Simulation summary

Within DFT (r2SCAN), the ZnAlMoO4(01-12) surface (space group R3m) (remark: may be polar) is found to have a surface energy of 1.84 J m⁻². Within DFT (r2SCAN), the (001) surface of HfZr3Fe4Ge2Si2 (space group Pmm2) is found to have a surface energy of 1.94 J m⁻². Within r²SCAN+rVV10, the (0001) surface of Ti2CBi (space group R-3m) is found to have a surface energy of 0.94 J m⁻². the La5Nd3O12(100) surface (space group I213) was studied in DFT (r2SCAN), where its surface energy equals 1.62 J m⁻². the C32H34BO4N(-111) surface (space group P1) was studied in r²SCAN+D4, where its surface energy equals 0.09 J m⁻². Within DFT (r2SCAN), the SrErPt4(100) surface (space group F-43m) (alternative termination) is found to have a surface energy of 1.42 J m⁻². the Cs6Pt5(11-20) surface (space group R-3) was studied in DFT (r2SCAN), where its surface energy equals 0.24 J m⁻². The (100) surface of Pb15CrS32 (space group I4) was studied in DFT (r2SCAN) (remark: perhaps lowered by a distortion), where its surface energy equals 0.42 J m⁻². Within DFT (r2SCAN), the Si17O6N14(10-2) surface (space group P21) is found to have a surface energy of 2.09 J m⁻². the TiTa3Si2(110) surface (space group Cmmm) was studied in DFT (r2SCAN), where its surface energy equals 2.62 J m⁻². the stillwellite-type BaBAsO5(10-10) surface was studied in DFT (r2SCAN), where its surface energy equals 0.52 J m⁻². The (10-10) surface of Ba2GaNbO6 (space group P63/mmc) was studied in DFT (r2SCAN), where its surface energy equals 1.18 J m⁻². the Ti2OsIr2Ge2(111) surface (space group I-42d) was studied in DFT (r2SCAN) (remark: may be polar), where its surface energy equals 2.23 J m⁻². the NiCu2Zn2(105) surface (space group I4/mmm) (NM calculation) was studied in DFT (r2SCAN), where its surface energy equals 1.44 J m⁻². The (10-1) surface of Zn24Se6S17 (space group Pm) was studied in DFT (r2SCAN), where its surface energy equals 0.60 J m⁻². the ScSbSe3(0001) surface (space group R3m) was studied in r²SCAN+rVV10 (remark: may be polar), where its surface energy equals 0.24 J m⁻².